Calculated properties

tetragonal ZrNiSi2 (No. 99)
functional: PET-OMat-S (machine-learned potential)
B0: 115 GPa

cubic GaB3P4 (No. 215)
functional: PET-OMat-S (machine-learned potential)
B0: 128 GPa

cubic NiZrF6 (No. 225)
functional: MACE-MPA-0 (machine-learned potential)
B0: 84 GPa

B1 lithium chloride
functional: DFT-PBEsol
B0: 35 GPa
observed: bulk modulus = 29.8 GPa

wurtzite aluminium antimonide (No. 186)
functional: BLYP
B0: 42 GPa
observed: AlSb (4-coordinated, F-43m): bulk modulus = 57.3 GPa

cubic strontium hafnium oxide (No. 221)
functional: SevenNet-0 (machine-learned potential)
B0: 168 GPa

rhombohedral Fe6PdSn4 (No. 166)
functional: PET-OMat-S (machine-learned potential)
B0: 95 GPa

Au (Fm-3m)
functional: DFT-PBEsol
B0: 174 GPa
observed: bulk modulus = 173.2 GPa (fcc, 293 K)